Crystal; Case; Theory; Remark; Segregation energy relative to a substitutional site in bulk W (negative = favorable segregation) [eV]
ruthenium solute at the Σ3[1-10](111) symmetrical tilt grain boundary in body-centered cubic tungsten; ground-state interstitial site, Γ = 1/0.70 atoms/nm²; r2SCAN; this method missed its lab check; -0.79